Calculated properties

N on O's site near the interface of amorphous HfO2 on amorphous InGa3Zn2O8, 6.4 Å into the amorphous InGa3Zn2O8 from interface 1, at a site bonded to 2 Ga + 1 In / hybrid DFT (HSE06) (remark: one site in one model; this method missed its lab check) / transition level above valence band of amorphous InGa3Zn2O8 (+1/0): 1.62 eV / transition level below conduction band of amorphous InGa3Zn2O8 (+1/0): 1.24 eV / transition level above valence band of amorphous HfO2 (+1/0): 1.25 eV / transition level below conduction band of amorphous HfO2 (+1/0): 4.30 eV / transition level above valence band of amorphous InGa3Zn2O8 (0/-1): 1.75 eV / transition level below conduction band of amorphous InGa3Zn2O8 (0/-1): 1.11 eV
Cl_i point defect near the interface of a-Al₂O₃ on a-InGa₃Zn₂O₈, 1.3 Å into the amorphous InGa3Zn2O8 from interface 2, bonded to 1 Ga + 1 In + 1 Zn at charge +1, bonded to 1 Ga + 1 Zn at charge -1 / hybrid DFT (HSE06) (remark: one site in one model; includes a wider rearrangement of the stack; involves a charge at which the stack's own anions bond to each other; the defect moves or rebonds away from this site; not converged with the cell's size; this method missed its lab check) / transition level above valence band of amorphous InGa3Zn2O8 (+1/-1): 1.67 eV / transition level below conduction band of amorphous InGa3Zn2O8 (+1/-1): 1.19 eV / transition level above valence band of amorphous Al2O3 (+1/-1): 1.29 eV / transition level below conduction band of amorphous Al2O3 (+1/-1): 4.15 eV